DFT results

formula & symmetry & case & method & remark & result & experiment \\
\hline
SnSi5C3Ge3 & Cm & P substituting for Ge (site 2 of 3), 16.7% P & rSCAN & - & density of electronic states g(E) within roughly 0.4 eV on either side of the Fermi level 0.147 states/eV per atom & - \\
rutile-type NiF2 & - & S substituting for F (S_F), biaxial ε∥ = -0.8% on (001), doping level 1/16 & DFT-PBEsol & - & net μ_spin per cell 1 μB; highest spin magnetic moment among all atomic sites 1.560 μB & - \\
fluorite-type CoSi2 & No. 225 & (1 1 1)-oriented surface, thickness t = 15.5 Å & DFT-PBE & - & surface energy per unit area 1.46 J/m² & - \\
NiSeS & No. 14 & - & DFT-PBEsol & - & density of electronic states g(E) within roughly 0.4 eV on either side of the Fermi level 0.678 states/eV per atom & - \\
ordered In0.5Ga0.5O & No. 156 & nanosheet, 4-layer & DFT (LDA) & - & density of electronic states g(E) within roughly 0.2 eV on either side of the Fermi level 0.125 states/eV per atom & - \\
ordered Mo0.5W0.5O3 & No. 99 & neutral O vacancy defect (Vac_O) (next to 1 W), 32-atom host supercell & SCAN & doubtful: the moment doesn't fit the electron count, so bands are partly filled on this k-mesh & net μ_spin per cell 0.610 μB; highest spin magnetic moment among all atomic sites 0.186 μB & - \\
ordered Sn0.5Ge0.5Te & No. 123 & (1 1 0)-oriented surface, thickness t = 15.3 Å & DFT (r2SCAN) & doubtful: it includes the strain energy of another functional's geometry & surface energy per unit area 0.18 J/m² & - \\
wurtzite MgTe & P63mc & (10-10) surface, 16.0 Å film & DFT (LDA) & - & conduction band minimum below the vacuum level 3.81 eV & - \\
Nb3Al8 & No. 12 & Ge substituting for Al (Ge_Al) (site 2 of 4), 1 of 24 replaced & DFT (r2SCAN) & - & density of electronic states g(E) within roughly 0.4 eV on either side of the Fermi level 0.393 states/eV per atom & - \\
GaBNSb & No. 156 & neutral Ga vacancy defect (Vac_Ga), 36-atom host supercell & DFT-PBEsol & - & density of electronic states g(E) within roughly 0.4 eV on either side of the Fermi level 0.125 states/eV per atom & - \\
SiO2 & No. 5 & neutral interstitial Si (Si_i), 24-atom host supercell & HSE06@PBE & - & calculated largest Eg near the Fermi energy 4.050 eV; calculated occupied-unoccupied gap 4.050 eV & undoped SiO2 (quartz, P3121): band gap 9.0 eV (approximate) \\
ordered PdGe0.5Si0.5 & No. 31 & - & DFT-PBEsol & - & average volume per atom 15.2 Å^3/atom & - \\
NaCdP & No. 186 & - & DFT (r2SCAN) & - & a-axis lattice constant 4.354 Å; lattice parameter c 9.225 Å & - \\
Cd2HgS2Se & P3m1 & (11-20) surface, 4.3 Å film & HSE06@PBE & - & ionization energy 6.39 eV & - \\
BiIn2GaO6 & No. 146 & neutral antisite Bi on the In sublattice (Bi_In) (site 1 of 2), 30-atom host supercell & HSE06@PBE & - & calculated largest Eg near the Fermi energy 2.841 eV; calculated occupied-unoccupied gap 2.841 eV & - \\
4H-Cu & P63/mmc & (0001) surface, 6.2 Å film & RPBE & - & vacuum work function 4.70 eV & Cu (phase not stated): work function 4.48 eV (approximate, surface state affects value, photoelectric threshold) \\
vacancy-ordered double perovskite Rb2PdCl6 & Fm-3m & (111) surface, 11.4 Å film & HSEsol & - & conduction band minimum below the vacuum level 5.21 eV & - \\
Cd5MgS2Se4 & No. 156 & Ga substituting for Cd (Ga_Cd) (site 1 of 5), with 20% gallium & DFT-PBEsol & - & a-axis lattice constant 4.264 Å; lattice parameter c 20.13 Å; average distance from the dopant site to its 4 nearest neighbors 2.531 Å; change in cell volume per atom -1.155 % & - \\
ordered PtGe0.5Si0.5 & No. 51 & (1 0 0)-oriented surface, thickness t = 5.0 Å & DFT (LDA) & doubtful: it includes the strain energy of another functional's geometry & surface energy per unit area 1.11 J/m² & - \\
AuCuSb2 & - & (10-10) film, about 11 Å thick, with Pb for the outermost Sb & DFT-PBE & - & density of electronic states g(E) within roughly 0.2 eV on either side of the Fermi level 0.309 states/eV per atom & - \\
W2MoGe2Si4 & No. 42 & - & DFT-PBEsol & - & ΔHf -0.34 eV atom⁻¹ & - \\
ordered Sn0.25Si1.25Ge0.5C & No. 1 & neutral Ge vacancy defect (Vac_Ge) (next to 4 Si), 24-atom host supercell & DFT (r2SCAN) & - & average outward breathing displacement of the defect's nearest neighbours -0.255 Å; largest displacement of a host atom 0.785 Å & - \\
WCu & P4/nmm & - & DFT-PBEsol & - & ΔHf 0.35 eV atom⁻¹ & - \\
K3TaNb2O9 & No. 38 & - & DFT-PBEsol & doubtful & hole conductivity effective mass (directional harmonic mean) 1.474 m0 & - \\